First-principles data

wurtzite GaN [P63mc], Fe on Ga's site next to interstitial Li, charge 0, Cs symmetry, local vibrational mode: the 3rd highest of 6, in a phonon gap | r²SCAN | KE(defect Li)/KE(mode) 0.59 | modal KE fraction (N neighbour, 2.00 Å from defect Li) 0.10 | kinetic energy fraction of the mode localized on a N atom near the defect 0.08 | fraction of the mode's kinetic energy on an N atom 1.88 Å from the defect's Li (larger fraction of 2 such atoms) 0.03 | kinetic energy distribution (KED) fraction for the more weakly contributing of 2 N atoms located 1.88 Å from the defect Li 0.03 | vibration angle of the defect's Li atom with respect to the c-axis 65 degrees
Ge, nearest-neighbor H_i–Al_Ge pair, at the measured lattice, charge 0, Cs symmetry, local vibrational mode: the 2nd highest of 5, a bend or wag of H across its bonds to Ge and Al | r²SCAN (remark: the cell may be too small; less sure, as it changed much with one k-point) | KE(defect H)/KE(mode) 0.85 | KE(defect Al)/KE(mode) 0.10 | kinetic energy fraction of the mode localized on a Ge neighbor at 1.59 Å from the defect H 0.04 | angle between ⟨111⟩ and the displacement of the defect H atom 22 degrees
molybdenite (MoS2) [P63/mmc], nearest-neighbor W_Mo–N_S pair, 2H polytype, at the measured lattice, charge -1, Cs symmetry, local vibrational mode: the 3rd highest of 4 | r²SCAN | KE(defect N)/KE(mode) 0.93 | mode KE fraction on one Mo at 2.03 Å from defect N (higher of 2 values) 0.02 | kinetic energy fraction of the mode localized on the smaller contributor of the 2 Mo neighbors at 2.03 Å from the defect N 0.02 | vibration angle of the defect's N atom with respect to the c-axis 87 degrees
GaP, nearest-neighbor O_P–O_P pair, charge -2, C1 symmetry, local vibrational mode: the 5th highest of 5, in a phonon gap | r²SCAN (remark: the cell may be too small) | mode kinetic energy fraction on the defect O with the longer nearest-neighbor O–Ga distance 0.28 | fraction of the mode's kinetic energy on the defect O atom that is closer to its nearest Ga 0.21 | mode KE fraction on one Ga at 1.98 Å from defect O (higher of 2 values) 0.09 | kinetic energy fraction of the mode localized on a P atom near the defect 0.08 | kinetic energy fraction of the mode localized on a Ga neighbor at 1.88 Å from the defect O 0.06 | kinetic energy fraction of the mode localized on the smaller contributor of the 2 Ga neighbors at 1.98 Å from the defect O 0.03